Crystal  Space group  Method  Theoretical VBM–CBM gap [eV]
WTe₈Se₇O₃₂  P1, #1  HSE  3.70
Cu2ZnIn2S5  Cm  TASK  0.88